1. Ra(OH)Br·2H2O (P4/nmm): r2SCAN+rVV10 number of electrons in occupied 2p states per O atom 5.1, VBM-referenced center of mass of the occupied O 2p partial DOS -2.66 eV, number of electrons in occupied 1s states per H atom 0.4, VBM-referenced center of mass of the occupied H 1s partial DOS -5.97 eV, number of electrons in occupied 4p states per Br atom 5.8, VBM-referenced center of mass of the occupied Br 4p partial DOS -0.85 eV
2. KInGe (P4/nmm): r2SCAN number of electrons in occupied 3p states per K atom 6.0, centre of gravity of the occupied K 3p states with respect to the Fermi energy -15.27 eV, number of electrons in occupied 5s states per In atom 1.1, centre of gravity of the occupied In 5s states with respect to the Fermi energy -5.59 eV, number of electrons in occupied 5p states per In atom 1.9, centre of gravity of the occupied In 5p states with respect to the Fermi energy -4.02 eV
3. TiMo5Ga2 (P-4m2): r2SCAN number of electrons in occupied 4p states per Ga atom 2.4, centre of gravity of the occupied Ga 4p states with respect to the Fermi energy -3.01 eV
4. La2CuAu3 (Fmmm): r2SCAN number of electrons in occupied 5d states per La atom 2.2, centre of gravity of the occupied La 5d states with respect to the Fermi energy -2.66 eV, number of electrons in occupied 4f states per La atom 0.2, centre of gravity of the occupied La 4f states with respect to the Fermi energy -2.27 eV, number of electrons in occupied 3d states per Cu atom 9.7, centre of gravity of the occupied Cu 3d states with respect to the Fermi energy -2.70 eV
5. Rh4PdPt2 (R-3m): r2SCAN number of electrons in occupied 4d states per Rh atom 8.2, centre of gravity of the occupied Rh 4d states with respect to the Fermi energy -2.87 eV, number of electrons in occupied 4d states per Pd atom 9.2, centre of gravity of the occupied Pd 4d states with respect to the Fermi energy -3.10 eV, number of electrons in occupied 5d states per Pt atom 8.9, centre of gravity of the occupied Pt 5d states with respect to the Fermi energy -3.87 eV
6. BaPt3In2 (P6/mmm): r2SCAN number of electrons in occupied 5p states per Ba atom 5.9, centre of gravity of the occupied Ba 5p states with respect to the Fermi energy -13.75 eV, number of electrons in occupied 5d states per Pt atom 9.1, centre of gravity of the occupied Pt 5d states with respect to the Fermi energy -3.19 eV, number of electrons in occupied 5s states per In atom 1.2, centre of gravity of the occupied In 5s states with respect to the Fermi energy -6.35 eV
7. NiCo3O8 (R-3m): r2SCAN+U+rVV10 number of electrons in occupied 3d states per Ni atom 7.9, VBM-referenced center of mass of the occupied Ni 3d partial DOS -3.59 eV, number of electrons in occupied 3d states per Co atom 6.9, VBM-referenced center of mass of the occupied Co 3d partial DOS -3.52 eV, number of electrons in occupied 2p states per O atom 4.8, VBM-referenced center of mass of the occupied O 2p partial DOS -3.00 eV
8. perovskite SrIrO3: r2SCAN number of electrons in occupied 5d states per Ir atom 6.7, centre of gravity of the occupied Ir 5d states with respect to the Fermi energy -3.68 eV, number of electrons in occupied 2p states per O atom 5.0, centre of gravity of the occupied O 2p states with respect to the Fermi energy -4.22 eV
9. Cr4(P4O13)(PO4)(P2O7) (P-1): r2SCAN+U number of electrons in occupied 3d states per Cr atom 4.0, centre of gravity of the occupied Cr 3d states with respect to the Fermi energy -2.86 eV, number of electrons in occupied 3p states per P atom 1.1, centre of gravity of the occupied P 3p states with respect to the Fermi energy -6.43 eV, number of electrons in occupied 2p states per O atom 5.0, centre of gravity of the occupied O 2p states with respect to the Fermi energy -4.03 eV
10. Cs2CuCl7 (I4/mmm): r2SCAN+rVV10 number of electrons in occupied 5p states per Cs atom 6.0, VBM-referenced center of mass of the occupied Cs 5p partial DOS -6.10 eV, number of electrons in occupied 3d states per Cu atom 9.3, VBM-referenced center of mass of the occupied Cu 3d partial DOS -2.64 eV, number of electrons in occupied 3p states per Cl atom 5.4, VBM-referenced center of mass of the occupied Cl 3p partial DOS -1.68 eV
11. La2Pd4AgGa3 (P-4m2): r2SCAN number of electrons in occupied 5d states per La atom 1.9, centre of gravity of the occupied La 5d states with respect to the Fermi energy -2.50 eV, number of electrons in occupied 4f states per La atom 0.2, centre of gravity of the occupied La 4f states with respect to the Fermi energy -1.93 eV, number of electrons in occupied 4d states per Pd atom 9.3, centre of gravity of the occupied Pd 4d states with respect to the Fermi energy -3.33 eV
12. Ce2Cu2Cd (C2/m): r2SCAN number of electrons in occupied 5d states per Ce atom 2.5, centre of gravity of the occupied Ce 5d states with respect to the Fermi energy -1.92 eV, number of electrons in occupied 4f states per Ce atom 1.2, centre of gravity of the occupied Ce 4f states with respect to the Fermi energy -0.34 eV, number of electrons in occupied 3d states per Cu atom 9.7, centre of gravity of the occupied Cu 3d states with respect to the Fermi energy -3.35 eV
13. LiSnO(AsO4) (C2/c): r2SCAN number of electrons in occupied 4p states per As atom 1.2, VBM-referenced center of mass of the occupied As 4p partial DOS -4.92 eV, number of electrons in occupied 2p states per O atom 5.0, VBM-referenced center of mass of the occupied O 2p partial DOS -2.42 eV
14. Ni13Pt3 (Amm2): r2SCAN number of electrons in occupied 3d states per Ni atom 8.8, centre of gravity of the occupied Ni 3d states with respect to the Fermi energy -2.28 eV, number of electrons in occupied 5d states per Pt atom 9.0, centre of gravity of the occupied Pt 5d states with respect to the Fermi energy -4.11 eV
15. Hf3Ni3PdAs4 (Pm): r2SCAN number of electrons in occupied 5d states per Hf atom 3.1, centre of gravity of the occupied Hf 5d states with respect to the Fermi energy -3.37 eV, number of electrons in occupied 3d states per Ni atom 8.9, centre of gravity of the occupied Ni 3d states with respect to the Fermi energy -2.32 eV, number of electrons in occupied 4d states per Pd atom 9.1, centre of gravity of the occupied Pd 4d states with respect to the Fermi energy -4.10 eV
16. Ag3SeF2 (Immm): r2SCAN number of electrons in occupied 4d states per Ag atom 9.8, centre of gravity of the occupied Ag 4d states with respect to the Fermi energy -3.15 eV, number of electrons in occupied 4p states per Se atom 4.6, centre of gravity of the occupied Se 4p states with respect to the Fermi energy -3.51 eV, number of electrons in occupied 2p states per F atom 5.7, centre of gravity of the occupied F 2p states with respect to the Fermi energy -4.54 eV